DFT results

DFT-HSE06 predicts that Ba₂LaZrO₆ [No. 12] has a size of the largest magnetic moment inside any oxygen atomic sphere of 0.46 μB.
DFT-r2SCAN gives Ba₃CuRu₂O₉ [No. 11] a molecular-field ordering temperature of 277 K and a Weiss constant θ of -203 K.
r²SCAN+U gives NiIrF6 [P-31c] a principal EFG component V_zz at the Ni site of 0.114 ×10²¹ V/m², an absolute value of the nuclear quadrupole coupling constant of nickel of 0.448 MHz, a highest nuclear quadrupole resonance frequency of nickel of 0.224 MHz, a principal EFG component V_zz at the Ir site of 44.1 ×10²¹ V/m² and a η_Q(Ir) of 0.00.
DD-RSH-CAM predicts that a vacancy on the hydrogen sublattice (V_{H}) in C₁₆H₁₇N₃O₄ [No. 2] (on the 2i (0.19, 0.44, 0.7) site) has a donor level (+1/0) above E_v of 1.50 eV and a donor level (+1/0) below E_c of 2.40 eV.
DFT-r2SCAN gives the 193Ir Mössbauer resonance in LaIrAl [No. 62] an Ir Mössbauer ΔE_Q of 4.78 mm/s, a principal EFG component V_zz at the Ir site of 29.7 ×10²¹ V/m² and a η_Q(Ir) of 0.51.
r²SCAN + SOC gives TiCoNiCu [No. 216] a MAE density of -0.42 MJ/m³ and a magnetic anisotropy ΔE of -0.12 meV per magnetic atom.
DFT-HSE06 predicts that a silicon antisite on the oxygen site (Si_{O}) in amorphous O₄₅.₄₅Si₃₆.₃₆N₁₈.₁₈ (remark: this method missed its lab check in oxides; a learned potential made the glass; HSE06 spreads holes too much in silica; often inside a band) has a spread (1σ) across sites of the vertical defect level above E_v for charge +1 to +2 of 0.37 eV, a spread (1σ) across sites of the vertical defect level above E_v for charge 0 to -1 of 0.47 eV and a spread (1σ) across sites of the vertical defect level above E_v for charge -1 to -2 of 0.52 eV.
DFT-r2SCAN gives Sr8ZnSn2 [C2/m] a principal EFG component V_zz at the Zn site of -1.65 ×10²¹ V/m², a η_Q(Zn) of 0.53, an absolute value of the nuclear quadrupole coupling constant of zinc of 4.87 MHz, a highest nuclear quadrupole resonance frequency of zinc of 1.39 MHz, a principal EFG component V_zz at the Sn site of 4.77 ×10²¹ V/m² and a η_Q(Sn) of 0.98.
DFT-r2SCAN predicts that MnFe₂Al₃ [No. 47] has an E_above_hull of 2 meV/atom, a DOS at E_F of 0.39 per eV per atom and a band value of the electronic specific heat coefficient of 5.52 mJ/(mol K²).
r²SCAN + SOC gives Ge₃As₂Se₆ [No. 166] (remark: The undoped crystal's own electrons and holes change the coefficient by 10 μV/K or more up to 10¹⁹ per cm³ at 600 K and up to 10²⁰ at 900 K, and the second set's often at heavier doping and lower temperature too. Those values hang on the gap, and on giving electrons and holes the same relaxation time. r2SCAN usually makes a gap too narrow. HSE06 gives these bands a gap of 0.54 eV) an undoped conductivity σ along lattice vector c divided by scattering time τ at 300 K of 0.00083 ×10¹⁸ per Ω m s, an undoped conductivity σ along lattice vector c divided by scattering time τ at 600 K of 0.10 ×10¹⁸ per Ω m s and an undoped conductivity σ along lattice vector c divided by scattering time τ at 900 K of 0.82 ×10¹⁸ per Ω m s.
DFT-HSE06 predicts that Ca₅Sb₂P [No. 62] has a calculated VBM–CBM gap of 0.81 eV.
DD-RSH-CAM gives an antimony antisite on the aluminum site (Sb_{Al}) in Al₂BiSb [No. 122] a double donor level (+2/+1) above E_v of 0.47 eV, a double donor level (+2/+1) below E_c of 0.88 eV, a donor level (+1/0) above E_v of 0.72 eV, a donor level (+1/0) below E_c of 0.62 eV, an acceptor level (0/-1) above E_v of 1.32 eV and an acceptor level (0/-1) below E_c of 0.03 eV.
r²SCAN with HSE06 band edges gives niobium substituting for hafnium (Nb_{Hf}) in cotunnite hafnium oxide [No. 62] (remark: further charges may be stable) a donor level (+1/0) above E_v of 3.83 eV, a donor level (+1/0) below E_c of 1.15 eV and an acceptor level (0/-1) below E_c of 0.75 eV.
r²SCAN + SOC gives CrIrI6 [C2] a MAE density of 0.12 MJ/m³ and a magnetic anisotropy ΔE of 0.20 meV per magnetic atom.
r²SCAN+rVV10 gives Ag2HgSiTe4 [I-42m] a principal EFG component V_zz at the Si site of -0.078 ×10²¹ V/m².
DFT-r2SCAN gives manganese aluminum (MnAl) [No. 129] a Weiss constant θ of -872 K. As measured, MnAl (phase not stated) has a Curie-Weiss temperature of 646 K (approximate).
DFT-r2SCAN gives MoOF₂ [No. 71] a Weiss constant θ of 630 K.
r²SCAN+rVV10 gives La₆P₂N [No. 14] a η_Q(P) of 0.10, a principal EFG component V_zz at the N site of 1.54 ×10²¹ V/m², a η_Q(N) of 0.21, an absolute value of the nuclear quadrupole coupling constant of nitrogen of 0.760 MHz and a highest nuclear quadrupole resonance frequency of nitrogen of 0.610 MHz.
DFT-r2SCAN predicts that a neutral vacancy on the gallium sublattice (V_{Ga}) in ScGaO₃ [No. 15] (Ga-rich chemical potentials) has a formation enthalpy of 9.10 eV.
r²SCAN+U predicts that CrSO4·3H2O [Cc] has a √⟨u_a²⟩ of S at 298 K of 0.110 Å, a root-mean-square displacement of sulfur atoms along b at 298 K of 0.104 Å, a S c-axis RMS displacement at 298 K of 0.093 Å, a √⟨u_a²⟩ of O at 298 K of 0.144 Å, a root-mean-square displacement of oxygen atoms along b at 298 K of 0.147 Å and an O c-axis RMS displacement at 298 K of 0.124 Å.
DFT-r2SCAN predicts that Ti3PtO [I4/mcm] has a shear modulus μ of 48.1 GPa, a modulus of elasticity in tension of 133 GPa, a Poisson's ratio of 0.39 and a universal elastic anisotropy index of 1.2.
r²SCAN + SOC predicts that chromium(III) sulfide (Cr₂S₃) [No. 167] has a Cr orbital moment for magnetization along the c axis of -0.015 μB and an orbital magnetic moment of chromium with spins along the a axis of -0.015 μB.
DFT-HSE06 predicts that manganese substituting for tungsten (Mn_{W}) in amorphous O₇₅W₂₅ (average over sites) (remark: this method failed its lab check; a learned potential made the glass) has a transition level (-3/-4) above E_v of 3.13 eV and a transition level (-3/-4) below E_c of 0.64 eV.
r²SCAN + SOC predicts that gamma-indium(III) selenide [No. 169] has a Seebeck coefficient along c at zero doping and T = 900 K of -770 μV K⁻¹.
DFT-r2SCAN predicts that RhIr [R-3m] has a principal EFG component V_zz at the Rh site of -0.10 ×10²¹ V/m², a principal EFG component V_zz at the Ir site of 3.22 ×10²¹ V/m², a η_Q(Ir) of 0.00, an absolute value of the nuclear quadrupole coupling constant of iridium of 63.4 MHz and a highest nuclear quadrupole resonance frequency of iridium of 31.7 MHz.
DFT-r2SCAN gives YIr [No. 62] a principal EFG component V_zz at the Ir site of 16.7 ×10²¹ V/m², a η_Q(Ir) of 0.20, an absolute value of the nuclear quadrupole coupling constant of iridium of 329 MHz and a highest nuclear quadrupole resonance frequency of iridium of 165 MHz.
DFT-r2SCAN predicts that BaIrZnIn₂ [No. 123] has a principal EFG component V_zz at the Ba site of 0.14 ×10²¹ V/m², an absolute value of the nuclear quadrupole coupling constant of barium of 0.796 MHz, a highest nuclear quadrupole resonance frequency of barium of 0.398 MHz, a principal EFG component V_zz at the Ir site of -3.93 ×10²¹ V/m² and a η_Q(Ir) of 0.00.
r²SCAN+rVV10 predicts that a film of L12 ScRh₃(111) on monoclinic ZnSiO₃(100) has a dipole potential step across the interface of 1.20 eV.
DFT-r2SCAN predicts that 2H-NbTe2 [P63/mmc] has a Néel point of 100 K, a molecular-field ordering temperature of 383 K and a spin wave (SW) bandwidth W_SW of 515 meV.
r²SCAN + SOC predicts that Bi₄GeSe₇ [No. 164] (remark: The undoped crystal's own electrons and holes change the coefficient by 10 μV/K or more up to 10¹⁸ per cm³ at 300 K, up to 10¹⁹ at 600 K and up to 10²⁰ at 900 K, and the second set's often at heavier doping and lower temperature too. Those values, of which some even have their sign reversed, hang on the gap, and on giving electrons and holes the same relaxation time. r2SCAN usually makes a gap too narrow. HSE06 gives these bands a gap of 0.23 eV) has a thermopower S (undoped, a direction, 600 K) of -68 μV K⁻¹, a thermopower S (undoped, a direction, 900 K) of -67 μV K⁻¹ and a Seebeck coefficient along c at zero doping and T = 300 K of -6 μV K⁻¹.
r²SCAN with HSE06 band edges predicts that oxygen substituting for fluorine (O_{F}) in orthorhombic yttrium fluoride [No. 62] (Wyckoff 4c, x = 0.48, y = 0.25, z = 0.91, in the chemical potential limit that most favors the defect) has a formation energy at the VBM for charge state +1 of -0.24 eV.
DFT-HSE06 predicts that tetragonal MgSiAs₂(001) on top of cubic GaAs(100), fit 2 (remark: not checked against measurements) has a band offset CBM(MgSiAs₂) − CBM(GaAs) of 0.13 eV.